First-principles data

## CoAg4Cu5 (P3m1)
MS-PBEl results
remark: doubtful: it includes the strain energy of another functional's geometry
ΔH_f: 0.16 eV per atom

## triclinic C12H10Cl2HgN2O4 (P-1)
rVV10 results
ΔH_f: -0.42 eV per atom

## cubic AgPd2Zn (Fm-3m), starting from the Fm-3m structure
PET-MAD-S 1.6 (machine-learned potential) results
ΔH_f: -0.33 eV per atom

## In8Bi2AsP3 (Pm)
r2SCAN meta-GGA results
ΔH_f: -0.09 eV per atom

## monoclinic BiIn2LaSe4 (P2/m)
SOGGA results
ΔH_f: -0.78 eV per atom

## monoclinic BaO8SrZr3 (Cm)
DFT (PBEsol) results
ΔH_f: -3.34 eV per atom

## monoclinic magnesium orthogermanate (C2/m)
RPA@r2SCAN results
ΔH_f: -2.48 eV per atom

## monoclinic C13H10N4O5 (C2)
r2SCAN+D3(BJ) results
ΔH_f: -0.18 eV per atom

## CoPtAs (P4/nmm)
PET-OMat-S (machine-learned potential) results
ΔH_f: -0.17 eV per atom

## orthorhombic IrW5 (Cmmm)
DFT (PBEsol) results
ΔH_f: 0.11 eV per atom

## rhombohedral BiCrS2 (R-3m)
r2SCAN meta-GGA results
ΔH_f: -0.77 eV per atom

## Ga5Al3PSb7 (Pmm2)
DFT (PBEsol) results
ΔH_f: -0.13 eV per atom

## orthorhombic Cu3FeS2Se2 (Cmm2)
BEEF-vdW results
remark: doubtful: it includes the strain energy of another functional's geometry
ΔH_f: -0.25 eV per atom

## trigonal ordered PbCd0.5Zn0.5Se2 (P3m1)
HSE06 hybrid DFT results
ΔH_f: -0.58 eV per atom

## tetragonal GeO8Zr3 (P-4m2)
MACE-MPA-0 (machine-learned potential) results
ΔH_f: -2.93 eV per atom

## FeInO4 (I41md)
DFT (PBEsol) results
ΔH_f: -1.18 eV per atom